DFT results

the NaSbO₃/LaAl₀.₅Sc₀.₅O₃ heterojunction (substrate: LaAl₀.₅Sc₀.₅O₃(001)) was studied in a dielectric-dependent hybrid + SOC, where its ΔEv (first layer relative to the second layer) equals -0.672 eV, its calculated band gap of the first layer equals 3.17 eV and its calculated band gap of the second layer equals 6.40 eV.

monoclinic TaAs₂(10-1) on top of orthorhombic CuTe(001) was studied in r²SCAN+rVV10, where its W_sep equals 0.297 J/m2, its smallest cross-interface atomic separation equals 3.36 Å and its ΔΦ (film relative to the substrate) equals 0.552 eV.

Pt(001) on ZrO2(210) (polar orthorhombic hafnia structure) was studied in r²SCAN+rVV10, where its equilibrium interfacial distance d0 equals 2.06 Å.

Within r²SCAN+rVV10, tetragonal TiH₂(101) on top of orthorhombic MgGeN₂(010), lattice match 3 is found to have a smallest cross-interface atomic separation of 1.85 Å and a potential step due to the interface dipole of 0.103 eV.

P-3m1 MgO2H2(0001) on F-43m SiC(111)B was studied in r²SCAN+rVV10 with HSE06 band edges, where its ΔEv (film relative to the substrate) equals -4.09 eV and its ΔEc (film relative to the substrate) equals 0.228 eV.

Within HSE06 + SOC, the In₀.₈₁₂₅Al₀.₁₂₅Ga₀.₀₆₂₅As/In₀.₂₅Al₀.₇₅As₀.₂₅Sb₀.₇₅ heterojunction (substrate: In₀.₈₇₅Al₀.₁₂₅As(001)) is found to have a ΔEc (second layer relative to the first layer) of 1.18 eV, a ΔEv (first layer relative to the second layer) of -0.338 eV, a calculated band gap of the first layer of 0.559 eV and a calculated band gap of the second layer of 1.40 eV.

Within r²SCAN+rVV10 with HSE06 band edges, Fm-3m NaF(100) on Fd-3m Y2Ti2O7(100) is found to have a ΔEv (film relative to the substrate) of -2.65 eV and a ΔEc (film relative to the substrate) of 1.69 eV.

a film of orthorhombic MgSiN₂(010) on wurtzite-derived Zn₂PN₃(100) was studied in r²SCAN+rVV10 with HSE06 band edges, where its ΔEv (film relative to the substrate) equals -0.237 eV and its ΔEc (film relative to the substrate) equals 1.14 eV.

Within r²SCAN+rVV10 with HSE06 band edges, Ni(001) deposited on CuAlO₂(01−12) is found to have a φBn of 1.88 eV.

Within r²SCAN+rVV10, orthorhombic BaAg₂(011) on top of tetragonal CuAl₂(101) is found to have a W_sep of 1.54 J/m2, a smallest cross-interface atomic separation of 2.59 Å and a ΔΦ (film relative to the substrate) of -2.31 eV.

Cu on Ge(110) was studied in r2SCAN, where its interfacial energy per unit area (γ_int) equals 0.967 J/m2.

Within r²SCAN+rVV10 with HSE06 band edges, Fm-3m MgO(100) on R-3m LaCuO2(01-12) is found to have a ΔEv (film relative to the substrate) of -0.875 eV and a ΔEc (film relative to the substrate) of 2.00 eV.